Calculated properties

r²SCAN predicts that a (001)-oriented surface of RuNi5 (Pmmn) (d_slab = 10.0 Å) has a magnetic moment of 1.01 μB per atom. PBEsol+DMFT predicts that MnFe (P-3m1) has a computed band gap of 0.00 eV. r2SCAN+D3(BJ)-ATM predicts that the point defect Cu_Al× in ScCu9Al2 (C2/m) (36 atoms per supercell, pure elements as reference) (remark: doubtful: it includes the strain energy of another functional's geometry) has a formation energy of 0.89 eV. r²SCAN gives the (11-20) surface of LiBaInCl6 (P312) (9.9 Å film) an ionization energy of 7.54 eV. PBEsol+DMFT gives Hf2Nb2Se3STe4 (P1) a largest lasting moment of a d shell in the paramagnet of 0.277 μB, a largest instantaneous moment of a d shell of 1.749 μB and a mass enhancement of the quasiparticles of 1.145. r2SCAN+rVV10 gives MnFeNi2 (P4/mmm) a density of states within about 0.4 eV of the Fermi level of 0.673 states/eV per atom and a largest spin moment on one atom of 3.565 μB. r2SCAN+SOC gives the point defect Mg_Zn in La2PdZn (P2_1/m) (sublattice concentration 1/8) a density of states within about 0.4 eV of the Fermi level of 0.907 states/eV per atom. DFT-LDA predicts that Mg2ZnBN3 (I4/mmm) has a density of states within about 0.4 eV of the Fermi level of 0.119 states/eV per atom. HSE gives Cs2AgCl7 (C2/m) a computed gap between filled and empty levels of 1.752 eV. HSE gives a (0001) film of Fe2Co3 (about 8 Å thick ({111} on the underlying cubic axes)) (remark: doubtful: the cells may be in different spin or electronic states, so their differences needn't come from the stated change) a density of states within about 0.2 eV of the Fermi level of 0.173 states/eV per atom and a spin polarisation near the Fermi level of 11.63 %. r²SCAN gives the point defect Mg_Ag× (8-fold site) in Mg3Ag4Al (R-3m) (32 atoms per supercell, pure elements as reference) a formation energy of 0.58 eV. HSE gives a (110)-oriented surface of Rh3Co7 (Amm2) (d_slab = 5.8 Å) a computed band gap of 0.00 eV. rVV10 gives the point defect V_Bi× (site 1 of 2) in BiTe2 (C2/m) (36-atom supercell) a computed widest gap near the Fermi level of 0.209 eV and a computed gap between filled and empty levels of 0.000 eV. GGA-PBEsol gives a neutral Pt vacancy (site 3 of 4) in Ti2Pt9In (P4/mmm) (24-atom cell, from the pure elements) a formation energy of 2.36 eV. GGA-PBEsol gives a (100) film of MgY2S3 (film thickness ~8 Å, {110}-oriented with respect to the parent cubic axes, Sc in place of the outermost Y) a mean distance to the nearest neighbour of 2.538 Å, a height between the outermost atoms of 5.839 Å and a distance from a replaced site to the nearest atom of the rest of the film of 2.461 Å. r²SCAN predicts that Pt4AuCu (P4/mmm) has a density of states within about 0.4 eV of the Fermi level of 1.042 states/eV per atom.